1. Y2InN3 (Immm): DFT-PBEsol (remark: without LO-TO splitting) highest Γ-point phonon frequency 511 1/cm
2. cubic HgFe<sub>2</sub>S<sub>4</sub> (mercury iron sulfide) (Fd-3m, #227): MACE-MPA-0 (machine-learned potential) (remark: without LO-TO splitting) highest Γ-point phonon frequency 368 1/cm
3. trigonal Zn<sub>2</sub>NCl (P3m1, #156): PET-MAD-S 1.6+D3(BJ) (machine-learned potential) (remark: without LO-TO splitting) highest Γ-point phonon frequency 639 1/cm
4. GeSi2 (Imma), at 1.5 GPa: PET-OMat-S (machine-learned potential) (remark: without LO-TO splitting) highest Γ-point phonon frequency 499 1/cm